formula & space group & case & functional & remark & average DOS within approximately ±0.2 eV of the Fermi level [states/eV per atom] \\
\hline
La2PtAuAl6 & Cm & - & DFT-PBEsol & doubtful & 0.366 \\
TaMoSe4 & Cm & sheet, 4 layers & PBE+D3(BJ) & - & 0.558 \\